Calculated properties

monoclinic HfO2 [P21/c], fluorine–silicon defect pair (F_O–Si_Hf), in its lowest form at each charge / HSE06 (remark: the supercell may bias an open shell's anisotropy; not checked against measurements) / dE_f/dε for biaxial strain in the (001) plane, tension positive, q = 0 28 meV/% / formation energy change per unit tensile strain under [100] uniaxial stress, defect charge 0 -12 meV/%